Computed values

| Crystal | Symmetry | Functional | Formation enthalpy [eV/atom] |
|---|---|---|---|
| La<sub>3</sub>ScZn<sub>4</sub> | No. 123 | r²SCAN | -0.32 |
| YAu<sub>4</sub>Al<sub>8</sub>Si | No. 139 | r²SCAN | -0.56 |
| La5Pt6In11 | Cmmm | r²SCAN | -0.89 |
| C<sub>13</sub>H<sub>22</sub>O<sub>2</sub> | No. 4 | r²SCAN+rVV10 | -0.22 |
| Ag<sub>4</sub>Au<sub>4</sub>In<sub>3</sub> | No. 71 | r²SCAN | -0.11 |
| SrBeAsF | P4/nmm | r²SCAN | -2.09 |
| C<sub>10</sub>H<sub>6</sub>F<sub>2</sub>N<sub>4</sub> | No. 2 | r²SCAN+rVV10 | -0.12 |
| Li4CrAsO6 | C2 | r²SCAN+U | -2.19 |
| BaZn<sub>4</sub>Ge<sub>3</sub> | No. 123 | r²SCAN | -0.26 |
| Ni5AlAs2 | Immm | r²SCAN | -0.32 |
| Ti<sub>3</sub>NbMo | No. 12 | r²SCAN | -0.03 |
| ZrNi<sub>6</sub>Ga | No. 123 | r²SCAN | -0.35 |